First-principles data

Q: What does optB88-vdW//rev-vdW-DF2 give for the step SiF* + H* → HF* + Si* on the (0001) facet of Ru (remark: the same calculation in rev-vdW-DF2 missed its lab check)?
A: The activation energy Ea (reference: reactants adsorbed separately) is 2.41 eV.

Task: estimate the rev-vdW-DF2 result for the hydrogenation of hfac* by CH3CH2OH* to hfacH* and CH3CH2O* on Rh(111) (Hhfac: hexafluoroacetylacetone (enol), hfac: hexafluoroacetylacetonate) (remark: this method missed its lab check; a lower minimum lies just before the saddle).
Answer: activation energy Ea (reference: reactants adsorbed separately) 0.08 eV

Q: What does optB88-vdW//rev-vdW-DF2 give for the reaction Zn(C2H5)2F* + MoO2F* → MoO2(C2H5)F* + Zn(C2H5)F* on Mo(110) (remark: the same calculation in rev-vdW-DF2 missed its lab check; a bond is so stretched that an adsorbate may be little more than its pieces; the barrier may be far too high, as the path may not begin at the reactant's lowest pose; only an estimate, as no saddle converged)?
A: The activation energy Ea (reference: reactants adsorbed separately) is 1.10 eV.

Q: What does r2SCAN+rVV10//rev-vdW-DF2 give for the reaction Ir(EtCp)(chd)* + O* → Ir(EtCp)* + cyclo[CH(O)CHCH2CH2CHCH]* on Ir(111) (chd: 1,3-cyclohexadiene) (remark: the same calculation in rev-vdW-DF2 missed its lab check; the path may rise further; only an estimate, as no saddle converged)?
A: The activation energy Ea (reference: reactants adsorbed separately) is 1.26 eV.

Q: What does RPBE//rev-vdW-DF2 give for the reaction WOF4* + Si* → WOF3* + SiF* on Si-terminated tetragonal WSi2(112)?
A: The activation energy Ea (reference: reactants adsorbed separately) is 0.57 eV.